Formula & Case & Theory & Remark & ³⁹K isotropic hyperfine parameter a [MHz] & Anisotropic ³⁹K hyperfine constant b (A∥ = a + 2b) [MHz] \\
\hline
alpha-quartz SiO2 & potassium–germanium complex (K_i–Ge_Si), charge 0, spin 1/2, about C1 symmetry, nucleus: K with 8 O at 2.43 to 2.88 Å, part of the defect, 3.09 Å from the atom with the most spin & DD-PBE0 on HSE06 geometries & this charge is never the stable one; the isotropic part lacks core polarization & 0.62 & 0.09 \\